DFT results

Sc3AuGa3Si2 (P-62m, #189) | HSE | theoretical bandgap energy 0.00 eV
stannite-type Cu2CdSnTe4 | r²SCAN | mean atomic volume 30.3 Å^3/atom
Rb2LiAlF6 (P-3m1, #164), under biaxial strain of -1% in the (11-20) plane | HSE | theoretical direct gap Eg,dir 9.225 eV | energy relative to the unstrained structure 0.634 meV per atom | mean biaxial stress (tension positive) -0.681 GPa
W3VC4 (P-6m2) | HSE | average DOS within approximately ±0.2 eV of the Fermi level 0.262 states/eV per atom
Sc2InSe (R3m, #160) | HSE | average DOS within approximately ±0.2 eV of the Fermi level 0.483 states/eV per atom | mean magnitude of the group velocity on the Fermi surface 4.246 10⁵ m/s
Cs2CaCd2S4 (C2/m, #12), uniaxial [100] strain of +2.4% | vdW-DF3-opt1 | theoretical direct gap Eg,dir 1.838 eV
Pt4Al3Ge (Pm, #6) | GGA-PBEsol (remark: doubtful: the cell and its end members may not have kept one structure) | E_mix (ref. PtGe and PtAl, both Pnma) 4.841 meV per atom
La3Bi2Te (Immm, #71) | GGA-PBEsol | mean atomic volume 34.4 Å^3/atom
La3YSc4S12 (Pm) | optB88-vdW | theoretical bandgap energy 1.72 eV
PbH4O2BrCl (Cm, #8) | HSE | electron effective mass 0.67 mₑ
LiSb3O4Cl2 (Amm2, #38) | vdW-DF3-opt2 | orientationally averaged effective hole mass (harmonic average) 0.900 mₑ
Rb2AgZrOF5 (I4mm) | optPBE-vdW | mean atomic volume 18.8 Å^3/atom
Zr2CoGe (P21/m, #11) | HSE | ΔHf -0.50 eV atom⁻¹
antiperovskite Sr3SnO, under biaxial strain of +2.4% in the (001) plane | r²SCAN | energy relative to the unstrained structure 9.888 meV per atom | mean biaxial stress (tension positive) 2.320 GPa
BaCaAs2 (P-6m2, #187) | r²SCAN | lattice parameter a 4.777 Å | c-axis lattice parameter 6.398 Å | mass density 4.299 g/cc | average nearest-neighbor distance 2.866 Å
tetragonal barium peroxide, uniaxial [110] strain of -0.75% | GGA-PBEsol | theoretical bandgap energy 2.10 eV
ThSi2-type YSi2 (I41/amd), +1.5% uniaxial strain along [100] | HSE | lowest optical phonon frequency at Γ (imaginary shown as negative) 104.4 1/cm
Ta2ZrMoP4 (P3m1, #156) | r2SCAN+SOC | average DOS within approximately ±0.2 eV of the Fermi level 0.284 states/eV per atom
Au5Ge (C2/m, #12) | HISS (remark: doubtful: it relaxed to a cell whose proportions differ from the given one's by over 8%) | theoretical bandgap energy 0.00 eV
Hg2Zn5STe6 (R3m, #160) | PET-OMat-S (machine-learned potential) (remark: without LO-TO splitting) | highest Γ-point phonon frequency 288 1/cm
In2Ga3As3Sb2 (R3m, #160) | r2SCAN+SOC | ΔHf -0.29 eV atom⁻¹
NiC2N2SeS (Cm), +1.5% uniaxial strain along [010] | LDA | magnetic moment per atom 0.29 μB per atom
Cs2AuH5 (I4mm, #107) | GGA-PBEsol | ΔHf -0.21 eV atom⁻¹
In5PAs2Sb2 (Imm2, #44) | M06 | theoretical bandgap energy 0.37 eV